ZnPbTe₂ (P6̄m2) was studied in MACE-MPA-0 (machine-learned potential) (remark: doubtful: it includes the strain energy of another functional's geometry), where its formation enthalpy equals -0.27 eV atom⁻¹.
ordered GaSe₀.₂₅S₀.₇₅ (P3̄m1) (P3̄m1 ordering, 0% unlike pairs) was studied in PBE+D3(BJ), where its formation enthalpy equals -0.68 eV atom⁻¹.
Within PET-OMAD-S+D3(BJ) (machine-learned potential), ordered In₀.₅Al₀.₅N (P6̄m2) is found to have a formation enthalpy of -0.47 eV atom⁻¹.
Within PET-OMAD-S (machine-learned potential), SnGe3Se2Te2 (C2/m) is found to have a formation enthalpy of -0.20 eV atom⁻¹.